DFT-LDA run on rhombohedral ordered In0.2Al0.8P0.8Sb0.2 (space group R3m, #160) (remark: without LO-TO splitting) finished: maximum zone-center phonon frequency (no LO-TO splitting) = 463 cm^-1